First-principles data

Q: What does PET-OMAD-S (machine-learned potential) give for the gold silver indium antimonide Au$_3$AgIn$_3$Sb$_2$ (No. 21)?
A: The V/N is 23.4 Å³/atom.

Task: estimate the DFT-HSE06 result for Ag1 Al1 O8 Se2 (No. 12).
Answer: V/N 13.8 Å³/atom